First-principles data

Q: What does one-shot HSE06 on r2SCAN+rVV10 orbitals and geometries give for a polar o-phase (Pca21) Hf0.5Zr0.5O2 (001) film with 6 layers of metal ions and vacuum on both sides (polar axis c, Hf and Zr in alternate planes, with 1 × (O added as a peroxide) on each face per 26 Å² cell, faces named by its polarization as cut) (remark: not checked against measurements; the film left that phase as it relaxed, and what it became depends on the search; rough, as the bare film leaves this phase)?
A: The E_ads per O bound as peroxide (vs. bare film + O2, negative if favorable) is 0.311 eV.

Task: estimate the HSE06 on r2SCAN+rVV10 geometries result for a polar o-phase (Pca21) ZrO2 (010) film with 6 layers of metal ions and vacuum on both sides (polar axis [001], H2O-covered surfaces (2 H2O/27 Å² each)) (remark: the same calculation in r2SCAN+rVV10 missed its lab check; the bare film is only metastable).
Answer: [E(slab + n H2O) − E(bare slab) − n E(H2O)]/n -1.507 eV

Q: What does LDA on r2SCAN+rVV10 geometries give for a free-standing (101) film of 8 cation layers cut from polar orthorhombic (Pca21) HfO2 (polar axis c, with 1 × (O replaced by 2 F) on each face per 36 Å² cell) (remark: not checked against measurements; includes the effect of the field from its faces' net charge; the bare film is only metastable; it may have no barrier to the lower form; only metastable)?
A: The ΔE per O → 2 F exchange vs. the bare slab (HF in, H2O out, negative if favorable) is -3.304 eV.

Task: estimate the PBEsol on r2SCAN+rVV10 geometries result for a (0001)-cut slab of B4 (wurtzite, P63mc) AlN with 6 cationic layers and vacuum on both sides (2×2 lateral cell of 33 Å², positive face decorated with OH⁻ and negative face with H⁺, 2 per face per cell) (remark: not checked against measurements; unsure, as the film's gap is nearly or fully closed in r2SCAN+rVV10; includes the effect of the field from its faces' net charge; the bare film is only metastable).
Answer: energy of reaction of the pristine film with H2O, per charge pair formed on its faces (negative if exothermic) -5.664 eV